Formula; Case; Method; Remark; Spin density integrated over the atom's Voronoi cell [electrons]
Si; B_Si–N_Si, charge -1, spin 1/2, about C3v symmetry, nucleus: Si with 4 Si at 2.36 Å, 5.59 Å from the atom with the most spin, mean of 3 alike; r2SCAN on HSE06 geometries; sensitive to the k-mesh; 0.017